monoclinic HfO<sub>2</sub> (P2<sub>1</sub>/c, No. 14), interstitial N atom (N<sub>i</sub>), charge -1, on the O site with 3 Hf at 2.04 to 2.14 Å, atom: O with 1 N at 1.51 Å and 3 Hf at 2.20 to 2.30 Å, 1.5 Å from the defect by HSE06 ΔSCF on r2SCAN geometries (remark: such values missed their lab check) => core-level O 1s binding-energy shift (relative to the same site in the perfect crystal) 1.14 eV, core-level O 1s binding-energy shift (relative to the mean over O's sites in the perfect crystal) 0.88 eV